Calculated properties

When CdZn2S3 (P3m1) (+3% uniaxial strain along [11-20], other dimensions held) is calculated with LDA, the theoretical E_g (direct) is 1.188 eV.

We ran GGA-PBE on Pb2CuB2O6 (R-3m, no. 166) (pressurized to 12 GPa) and found that its density of electronic states g(E) within roughly 0.4 eV on either side of the Fermi level is 0.199 states/eV per atom, its spin polarization P close to the Fermi level is -84.75 % and its largest atomic spin magnetic moment is 0.679 μB.